First-principles data

crystal; system; method; remark; nuclear quadrupole coupling constant C_Q of ¹⁷O [MHz]
amorphous InGaZnO4 of low density (4.75 g/cm³); "O atom (bonded to 1 In, 1 Ga and 1 Zn; 3.08 Å from the defect) at an O vacancy holding one H (charge +1; as H on metal; the missing O was bonded to 2 In and 1 Ga; nearest metals Ga at 1.8 Å, In at 2.3 Å, In at 2.7 Å, Zn at 3.2 Å and In at 3.5 Å)"; HSE06 on r²SCAN geometries; "such values missed their lab check; a learned potential made the glass"; 6.05